DFT results

Calculations on cubic K3ScF6 (Fm-3m) with PBEsol yield a density of 2.578 g/cm³, a mean distance to the nearest neighbour of 2.281 Å, a lattice constant a of 8.929 Å and a mean distance from the Sc site to its 6 nearest neighbours of 2.003 Å.